Task: estimate the HSE06 result for tetragonal Lu2Ge2O7.
Answer: calculated least direct gap 5.56 eV and calculated band gap with spin-orbit coupling 5.56 eV

Task: estimate the r2SCAN result for In3 Li1 in Pnma.
Answer: net moment 0.00 μB/atom

Q: What does r2SCAN+rVV10 give for Sb2 Sn1 Zn1 in P-4m2?
A: The shear modulus is 27 GPa and the Young's modulus is 68 GPa.

Measurements on V2O5 (Pmmn) find a density of 3.36 g/cm³ (293 K).
Q: What does r2SCAN+U+rVV10 give for V2O5 in C2/m?
A: The density is 3.45 g/cm³.

Q: What does r2SCAN+U give for Cr1 O3 Pt1 Zn1 in R-3m?
A: The calculated band gap is 0.00 eV.

Task: estimate the r2SCAN+rVV10 result for Se1 Ta1 in P2_1/m.
Answer: volume 20.0 Å³/atom

Task: estimate the r2SCAN result for Li8 Nb1 Se6 in R-3.
Answer: bulk modulus 41 GPa

Q: What does r2SCAN+rVV10 give for Cr1 S4 Zn2 in Fd-3m?
A: The density is 4.11 g/cm³, the energy above competing phases is 357 meV/atom, the cohesive energy is 3.37 eV/atom and the states at Fermi level is 0.38 per eV per atom.

Q: What does r2SCAN+rVV10 give for As4 Mg3 Sb2 in C2/m?
A: The density is 4.24 g/cm³, the energy above competing phases is 89 meV/atom and the cohesive energy is 2.95 eV/atom.

Task: estimate the r2SCAN+U result for Cu1 F7 Na1 V1 in C2/c.
Answer: volume 14.2 Å³/atom

Task: estimate the r2SCAN+DMFT at 600 K with a fixed double counting result for Co1 Pd2 Te2 in C2 (double counting: fixed, bands: r2scan, kelvin: 600).
Answer: magnetic ions' share of the states at the poorer edge of the gap by DMFT, taken as 0 if there is no gap or a wide band sets it 0.00 %

Task: estimate the r2SCAN+U+rVV10 result for Co1 O7 Se1 W1 in P2_1.
Answer: energy of formation -1.43 eV/atom

Q: What does r2SCAN give for Au1 Ca4 Sb3 in Cc?
A: The energy of formation is -1.08 eV/atom.

Q: What does r2SCAN+U give for O16 Sr8 V3 Y1 in P4/m?
A: The shear modulus is 65 GPa and the Young's modulus is 166 GPa.

Task: estimate the r2SCAN result for Co4 Ge5 in P-4c2.
Answer: largest atomic moment 0.65 μB, magnetisation 0.00 T and size of the spin polarisation at Fermi level 14 %

Task: estimate the r2SCAN+rVV10 result for La2 N2 S2 Si1 in P-1.
Answer: energy of formation -1.93 eV/atom